Simulation summary

Crystal, Symmetry, Case, Functional, Remark, Result
TiBaN₂, "I-42d, No. 122", -, r2SCAN, -, theoretical E_g (direct) 2.209 eV
PbCaK₂O₄, "P2/m, No. 10", -, HISS+SOC, -, atomic volume 15.4 Å³/atom
ScYCTe, "P-6m2, No. 187", cell parameters taken from YScCSe, HSE06, -, theoretical band-gap energy 0.00 eV
ordered Ag₂ZnIn₀.₅Ga₀.₅, "Cmmm, No. 65", "ε_[001] = -0.75%, uniaxial", r2SCAN, -, length of lattice vector a 5.838 Å; b-axis lattice constant 7.935 Å; c 5.873 Å; density 9.117 g/cm^3; nearest-neighbor distance averaged over all atoms 2.858 Å; min. Zn–1NN distance 2.849 Å
Al₂GaBN₄, "Pm, No. 6", -, optPBE-vdW, -, formation energy from the elements -1.06 eV atom⁻¹
Ag₂GeTe₃, "Cmc2₁, No. 36", cell parameters taken from Ag₂SiTe₃, r²SCANh, -, theoretical E_g (direct) 0.793 eV
Zn₂SrCs₂Se₃S, "Cm, No. 8", -, rev-vdW-DF2, doubtful: it includes the strain energy of another functional's geometry, formation energy from the elements -1.24 eV atom⁻¹
CuNi₂PdSc₄, "R-3m, No. 166", +4.5% shear deformation between [0001] and [1-100], PBEsol, without LO-TO splitting, highest-frequency Γ mode without LO–TO splitting 273 1/cm
HfIn2Al, I-4m2, -, PBEsol, -, lowest q = 0 optical phonon frequency ν_opt (minus sign if imaginary) 71.91 1/cm
Ni₂ScSi₂, "I4/mmm, No. 139", -, HSE06, doubtful: it includes the strain energy of another functional's geometry, formation energy from the elements -0.83 eV atom⁻¹
Hf2PtSe4Te2, Cm, -, r²SCAN+D3(BJ), -, formation energy from the elements -0.97 eV atom⁻¹
NiPt₂CoSi₂, "R3m, No. 160", -, optB88-vdW, -, theoretical band-gap energy 0.00 eV
FeAuI₄, "I-4, No. 82", -, r2SCAN, not the ground state, maximum spin magnetic moment on a single atom 3.738 μB
anhydrous cadmium sulfate, "Cmcm, No. 63", -, PET-OMAD-S (machine-learned potential), -, arithmetic mean of the Voigt and Reuss shear moduli 27.33 GPa; isotropic Young's modulus in the Voigt–Reuss–Hill (VRH) scheme 71.00 GPa; ν_H 0.299; polycrystalline longitudinal sound velocity 4.678 km/s; polycrystalline transverse sound velocity 2.504 km/s; Debye temperature from elastic constants 352.0 K
Cd₂CaCs₂S₄, "C2/m, No. 12", "+2.4% strain along [100], no Poisson relaxation", r2SCAN, -, nearest-neighbor distance averaged over all atoms 2.797 Å; min. Cd–1NN distance 2.478 Å; largest Cd–ligand distance in the first coordination shell 2.689 Å
Al₃GaN₃P, "Amm2, No. 38", -, LDA, -, formation energy from the elements -1.04 eV atom⁻¹